Computed values

Ag6Mg (space group I4/mmm), +1% uniaxial strain parallel to [100] / PBEsol / lattice constant c 27.39 Å / density 9.416 g/cm³ / mean distance to the nearest neighbour 2.852 Å / shortest distance from Mg to its first shell of neighbours 2.858 Å / longest distance from Mg to its first shell of neighbours 2.956 Å / mean transverse strain -0.416 %